gas-phase reaction Hf(CH3O)(MeCp)2(CH3) + Si(O)(OSiH3)2 → Hf(OSi(OSiH3)2(cyclo[C(CH3)CHCHCHCH]))(CH3O)(MeCp)(CH3), second reactant: a molecular model of a silanone, which is an Si=O; surface modeled: silica by ωB97M-V//ωB97X-D3(BJ) → Eckart tunneling coefficient of the highest-lying transition state at 100 °C 1, Eckart tunneling coefficient of the highest-lying transition state at 200 °C 1, Eckart tunneling coefficient of the highest-lying transition state at 300 °C 1, Eckart tunneling coefficient of the highest-lying transition state at 400 °C 1
protonolysis reaction WF6(g) + HBr(g) → WBrF5(g) + HF(g) by ωB97M-V//ωB97X-D3(BJ) → Eckart tunneling coefficient of the highest-lying transition state at 100 °C 1.3, Eckart tunneling coefficient of the highest-lying transition state at 200 °C 1.2, Eckart tunneling coefficient of the highest-lying transition state at 300 °C 1.1, Eckart tunneling coefficient of the highest-lying transition state at 400 °C 1.1
the gas-phase protolysis BHCl2 + H2 → BH2Cl + HCl by ωB97M-V//ωB97X-D3(BJ) → Eckart tunneling coefficient of the highest-lying transition state at 100 °C 1.9, Eckart tunneling coefficient of the highest-lying transition state at 200 °C 1.5, Eckart tunneling coefficient of the highest-lying transition state at 300 °C 1.3, Eckart tunneling coefficient of the highest-lying transition state at 400 °C 1.2
the gas-phase ligand exchange TiH3I + SiH4 → TiH4 + SiH3I by ωB97M-V//ωB97X-D3(BJ) → Eckart tunneling coefficient of the highest-lying transition state at 100 °C 1, Eckart tunneling coefficient of the highest-lying transition state at 200 °C 1, Eckart tunneling coefficient of the highest-lying transition state at 300 °C 1, Eckart tunneling coefficient of the highest-lying transition state at 400 °C 1
insertion SiHCl3(g) + GeH2(g) → GeH2ClSiHCl2(g) by ωB97M-V//ωB97X-D3(BJ) → Eckart tunneling coefficient of the highest-lying transition state at 100 °C 1, Eckart tunneling coefficient of the highest-lying transition state at 200 °C 1, Eckart tunneling coefficient of the highest-lying transition state at 300 °C 1, Eckart tunneling coefficient of the highest-lying transition state at 400 °C 1
the gas-phase protolysis MoCp2Cl2 + CH3OH → Mo(CH3O)CpCl2 + CpH by ωB97M-V//ωB97X-D3(BJ) → κ_Eckart at 100 °C for the highest TS on the triplet path 2.8, κ_Eckart at 200 °C for the highest TS on the triplet path 1.9, κ_Eckart at 300 °C for the highest TS on the triplet path 1.5, κ_Eckart at 400 °C for the highest TS on the triplet path 1.4
the gas-phase reaction Ru(C2H5)Cp(CO)2 + Si(CH3)(OSiH3)3 → Ru(CH3)Cp(CO)2 + Si(OSiH3)3(CH2CH3), second reactant: a molecular model of a methyl; surface modeled: a low-k organosilicate by ωB97M-V//ωB97X-D3(BJ) → Eckart tunneling coefficient of the highest-lying transition state at 100 °C 1, Eckart tunneling coefficient of the highest-lying transition state at 200 °C 1, Eckart tunneling coefficient of the highest-lying transition state at 300 °C 1, Eckart tunneling coefficient of the highest-lying transition state at 400 °C 1
metathesis reaction WH3Cl2 + SiH4 → WH4Cl + SiH3Cl in the gas phase by ωB97M-V//ωB97X-D3(BJ) → Eckart tunneling coefficient of the highest-lying transition state at 100 °C 1, Eckart tunneling coefficient of the highest-lying transition state at 200 °C 1, Eckart tunneling coefficient of the highest-lying transition state at 300 °C 1, Eckart tunneling coefficient of the highest-lying transition state at 400 °C 1
gas-phase protolysis of Ni(acac)2 by HCOOH to Ni(HCOO)(acac) + Hacac, Hacac: acetylacetone (enol), acac: acetylacetonate by ωB97M-V//ωB97X-D3(BJ) (ωB97X-V for some structures) → Eckart tunneling coefficient of the highest-lying transition state at 100 °C 1, Eckart tunneling coefficient of the highest-lying transition state at 200 °C 1, Eckart tunneling coefficient of the highest-lying transition state at 300 °C 1, Eckart tunneling coefficient of the highest-lying transition state at 400 °C 1
protolysis reaction MoF5(g) + (CH3)2NNH2(g) → Mo(CH3N(CH3)NH)F4(g) + HF(g) by ωB97M-V//ωB97X-D3(BJ) → Eckart tunneling coefficient of the highest-lying transition state at 100 °C 1, Eckart tunneling coefficient of the highest-lying transition state at 200 °C 1, Eckart tunneling coefficient of the highest-lying transition state at 300 °C 1, Eckart tunneling coefficient of the highest-lying transition state at 400 °C 1
gas-phase abstraction Ru(cod)(CO)3 + O → Ru(cyclo[CH2CH2CHCHCH2CHCHCH])(CO)3 + OH, cod: 1,5-cyclooctadiene by ωB97M-V//ωB97X-D3(BJ) → Eckart tunneling coefficient of the highest-lying transition state at 100 °C 1, Eckart tunneling coefficient of the highest-lying transition state at 200 °C 1, Eckart tunneling coefficient of the highest-lying transition state at 300 °C 1, Eckart tunneling coefficient of the highest-lying transition state at 400 °C 1
the gas-phase protolysis MoO2Cl2 + HBr → MoO2BrCl + HCl by ωB97M-V//ωB97X-D3(BJ) → Eckart tunneling coefficient of the highest-lying transition state at 100 °C 1.2, Eckart tunneling coefficient of the highest-lying transition state at 200 °C 1.1, Eckart tunneling coefficient of the highest-lying transition state at 300 °C 1.1, Eckart tunneling coefficient of the highest-lying transition state at 400 °C 1.1